First-principles data

- LuRuRhSn in F$\bar{4}$3m: r2SCAN D$_{calc}$ 12.06 g cm⁻³, decomposition energy ΔE$_{d}$ (compound minus competing phases) -23 meV/atom, cohesive energy E$_{c}$ 5.55 eV atom⁻¹, D(E$_{F}$) 0.12 per eV per atom
- CuReN$_{2}$ in P$\bar{6}$m2: r2SCAN D$_{calc}$ 10.79 g cm⁻³, decomposition energy ΔE$_{d}$ (compound minus competing phases) -127 meV/atom, cohesive energy E$_{c}$ 5.37 eV atom⁻¹